{"formula": "amorphous InGaZnO₄", "case": "Zn atom (bonded to 4 O; 2.41 Å from the defect) at an O vacancy holding two H (charge 0; as two H on metals; the missing O was bonded to 1 In, 1 Ga and 1 Zn; nearest metals Ga at 1.9 Å, Zn at 2.3 Å, In at 2.5 Å, Ga at 2.8 Å and Ga at 3.1 Å)", "xc": "r²SCAN", "remark": "not checked against measurements; a learned potential made the glass; includes a lasting rearrangement of the glass; with the core hole its sign may differ", "Zn 1s XPS binding energy shift (initial-state approximation) referenced to the mean of all Zn sites in the defect-free film [eV]": 0.15, "initial-state ΔBE(Zn 1s) vs. the same atom without the defect [eV]": 0.14}
{"formula": "amorphous indium zinc oxide with an atomic In:Zn ratio of 1:3", "case": "Zn atom (bonded to 3 O; to 4 O without the defect; 1.76 Å from the defect) at an O vacancy (charge 0; the missing O was bonded to 1 In and 3 Zn; nearest metals Zn at 1.7 Å, Zn at 1.8 Å, In at 2.0 Å, Zn at 2.4 Å and In at 3.3 Å)", "xc": "r²SCAN", "remark": "not checked against measurements; a learned potential made the glass; with the core hole its sign may differ", "Zn 1s XPS binding energy shift (initial-state approximation) referenced to the mean of all Zn sites in the defect-free film [eV]": 0.71, "initial-state ΔBE(Zn 1s) vs. the same atom without the defect [eV]": 0.78}
{"formula": "amorphous In-Ga-Zn-O (In:Ga:Zn = 1:3:2)", "case": "Zn atom (bonded to 4 O; 3.54 Å from the defect) at an O vacancy (charge 0; the missing O was bonded to 1 In, 1 Ga and 1 Zn; nearest metals Ga at 1.4 Å, Zn at 1.6 Å, In at 2.4 Å, Ga at 3.1 Å and In at 3.4 Å)", "xc": "r²SCAN", "remark": "not checked against measurements; a learned potential made the glass; with the core hole its sign may differ", "Zn 1s XPS binding energy shift (initial-state approximation) referenced to the mean of all Zn sites in the defect-free film [eV]": -0.04, "initial-state ΔBE(Zn 1s) vs. the same atom without the defect [eV]": 0.14}